Simulation summary

NbMoSe4 (C2/m), sheet, 2 layers | HSE06+D3(BJ) | WF: 5.73 eV
Al1 Sb1 Ti4(110) slab (C2/m, no. 12), 10.2 Å film | DFT (PBEsol) | WF: 3.07 eV
Au5 Y3(10-10) slab (P-62m, no. 189), 18.9 Å film | DFT (r2SCAN) | WF: 3.44 eV
Pd1 Se2 Zr6, (10-10) film, about 13 Å thick (on the ordered crystal's own axes), with Ti for the outermost Zr | hybrid DFT (HSE06) (remark: doubtful) | WF: 3.20 eV
tantalum diarsenide(001) slab (I4/mmm, no. 139), 8.5 Å film | hybrid DFT (HSE06) | WF: 4.90 eV
Cl2 Cu1 F1 K1(100) slab (I4/mcm, no. 140), 13.9 Å film | DFT (PBEsol) | WF: 6.45 eV
PtPd2Te3Se3 (R3), sheet, 2 layers | rVV10 (remark: doubtful) | WF: 4.60 eV
Sc1 Zn2 Zr1(110) slab (P4/mmm, no. 123), 4.6 Å film | DFT (r2SCAN) | WF: 3.61 eV
Au1 O1(001) slab (C2/c, no. 15), 7.7 Å film | DFT (LDA) | WF: 6.20 eV
Pd3 W1, (100) film, about 9 Å thick ({0001} on the underlying hexagonal axes) | DFT (PBEsol) | WF: 5.18 eV
Rh2Ga2Ge (P-3m1), (10-10) surface, 3.6 Å film | AM05 | WF: 4.23 eV
Al4 Ni1 Rh2(0001) slab (R-3m, no. 166), 20.0 Å film | DFT (r2SCAN) | WF: 4.39 eV
Pd1 Si1 Sr1(001) slab (P213, no. 198), 13.0 Å film | SCAN+rVV10 | WF: 3.30 eV
P1 S2 Se3 Y6(010) slab (C2/m, no. 12), 11.8 Å film | DFT (r2SCAN) | WF: 2.46 eV
Ir2 Ni3(10-11) slab (R-3m, no. 166), 6.8 Å film | DFT (LDA) | WF: 4.85 eV
F6 Li1 Sr1 Zn1(11-20) slab (P312, no. 149), 5.1 Å film | DFT (PBEsol) | WF: 8.54 eV
Ga2 Ru1(001) slab (Fddd, no. 70), 8.7 Å film | DFT (r2SCAN) | WF: 4.40 eV
Rh6Zn5B (Immm), (001) surface, 12.2 Å film | AM05 | WF: 4.29 eV
BaGa2Ge2 (Cmcm), (110) surface, 12.2 Å film | optB88-vdW | WF: 3.19 eV
Fe1 Ge2 Y1(11-20) slab (R-3m, no. 166), 8.0 Å film | hybrid DFT (HSE06) (remark: not the ground state; doubtful) | WF: 3.80 eV
Cu1 O4 Ru1, (010) film, about 9 Å thick ({100} on the underlying tetragonal axes), with Se for the outermost O | DFT (PBEsol) | WF: 5.59 eV
In1 Ti1, (001) film, about 10 Å thick ({10-10} on the underlying hexagonal axes), with Cd for the outermost In | DFT (PBEsol) | WF: 4.30 eV
Mo6 V1(10-11) slab (R-3m, no. 166), 3.7 Å film | r2SCAN+rVV10 | WF: 4.09 eV
Ag1 Al1 La4(110) slab (P4/mmm, no. 123), 8.2 Å film | hybrid DFT (HSE06) | WF: 3.02 eV
Pt2 Ti1 Zn2(001) slab (C2/m, no. 12), 4.4 Å film | hybrid DFT (HSE06) | WF: 4.43 eV
Bi1 Pt1 Se1(001) slab (P213, no. 198), 12.9 Å film | r2SCAN+SOC | WF: 4.54 eV
Au1 Bi2 Pd3 Sb6(0001) slab (R-3, no. 148), 7.4 Å film | r2SCAN+SOC | WF: 4.02 eV
Ti4RhAg (P4/mmm), (110) surface, 4.2 Å film | DFT (r2SCAN) | WF: 3.98 eV
Ni1 Ru1 Si1(001) slab (Pnma, no. 62), 10.4 Å film | HSE12s | WF: 4.72 eV
Ta7Rh6 (R-3m), (10-11) surface, 13.3 Å film | DFT (r2SCAN) | WF: 4.32 eV
Ti4Ta4W3 (C2/m), (100) surface, 14.4 Å film | DFT (LDA) | WF: 3.15 eV
Ge1 Nb1 Sc1(001) slab (I4/mmm, no. 139), 14.8 Å film | DFT (r2SCAN) | WF: 2.88 eV